At the PBEsol level, the (010) surface plane of Ba2AuCu in No. 38 (film 9.1 angstroms in thickness) shows a work function of 2.74 eV.
According to mBEEF, the (101) surface of NaAlPo2 in I4/mcm (10.7 Å film) (remark: doubtful: it includes the strain energy of another functional's geometry) has a surface energy of 0.36 J/m².